Calculated properties

With SevenNet-0 (machine-learned potential), we obtain for neutral F at an interstitial site in ZnIn5Te8 (zinc indium telluride) [C2, monoclinic] (28-atom simulation cell, with respect to the elemental phases) a formation enthalpy of -2.8 eV.
With DFT (PBEsol), we obtain for the (11-20) surface plane of Co-Pd-Ni compound CoPd3Ni3 [R3m, rhombohedral] (film thickness 6.5 Å) an electronic density of states near the Fermi level (within about 0.2 eV) of 1.488 states/eV per atom, a spin polarization near EF of -66.17 % and a maximum site-projected spin moment of 1.973 μ_B.
Calculations on the (10-11) surface of V4C3 [R-3m] (7.5 Å film) with DFT (PBEsol) yield a WF of 4.8 eV.
Calculations on a neutral Al interstitial in La5Ru3Al2 [I213] (40-atom cell, from the pure elements) with DFT (PBEsol) (remark: doubtful) yield a formation enthalpy of 1.7 eV.